Simulation summary

According to DFT (PBEsol), orthorhombic Pt$_3$VZn$_5$ [Imm2, orthorhombic] (remark: doubtful: the cell and its end members may not have kept one structure) has a VZn$_8$–VPt$_8$ mixing energy (I4/mmm endmembers as reference) of -290.9 meV per atom.